GGA-PBEsol predicts that ordered Mg0.25Zn0.75S [P-43m, cubic] (remark: without LO-TO splitting) has a highest zone-center phonon frequency of 364 cm⁻¹.

GGA-PBEsol gives BeCd3SeTe3 [Cm] (on the lattice of BeZn3SeTe3) (remark: without LO-TO splitting) a highest zone-center phonon frequency of 555 cm⁻¹.